Formula; Symmetry; Case; Functional; Result
Ag3TaTe4; P-43m, cubic; temperature: 300; r2SCAN+rVV10; "lattice thermal conductivity in its best direction at 300 K by the Boltzmann equation in r2SCAN 2.24 W/(m K); mean lattice thermal conductivity with one isotope of each element at 300 K by the Boltzmann equation in r2SCAN 2.25 W/(m K); share of the heat-carrying phonons' scattering that is by four-phonon collisions at 300 K by the Boltzmann equation in r2SCAN 32.6 %; free path beyond which half of the heat is carried at 300 K by the Boltzmann equation in r2SCAN 88.7 nm; lattice thermal conductivity along a at 300 K by the Boltzmann equation in r2SCAN 2.24 W/(m K); lattice thermal conductivity along b at 300 K by the Boltzmann equation in r2SCAN 2.24 W/(m K)"
CsGaP2; Cmme; -; r²SCAN; lattice thermal conductivity in its best direction at 300 K by the Boltzmann equation in r2SCAN 2.41 W/(m K)
Ag2ZnGeTe4; I-4, tetragonal; temperature: 300; r2SCAN+rVV10; "lattice thermal conductivity in its best direction at 300 K by the Boltzmann equation in r2SCAN 1.26 W/(m K); mean lattice thermal conductivity with one isotope of each element at 300 K by the Boltzmann equation in r2SCAN 1.24 W/(m K); share of the heat-carrying phonons' scattering that is by four-phonon collisions at 300 K by the Boltzmann equation in r2SCAN 25.8 %; free path beyond which half of the heat is carried at 300 K by the Boltzmann equation in r2SCAN 43.2 nm; lattice thermal conductivity along a at 300 K by the Boltzmann equation in r2SCAN 1.26 W/(m K); lattice thermal conductivity along b at 300 K by the Boltzmann equation in r2SCAN 1.26 W/(m K)"
Tl2AlHf(AsO4)3; P213, cubic; temperature: 300; r²SCAN; "lattice thermal conductivity in its best direction at 300 K by the Boltzmann equation in r2SCAN 0.97 W/(m K); mean lattice thermal conductivity with one isotope of each element at 300 K by the Boltzmann equation in r2SCAN 0.97 W/(m K); share of the heat-carrying phonons' scattering that is by four-phonon collisions at 300 K by the Boltzmann equation in r2SCAN 16.7 %; free path beyond which half of the heat is carried at 300 K by the Boltzmann equation in r2SCAN 31.0 nm; lattice thermal conductivity along a at 300 K by the Boltzmann equation in r2SCAN 0.97 W/(m K); lattice thermal conductivity along b at 300 K by the Boltzmann equation in r2SCAN 0.97 W/(m K)"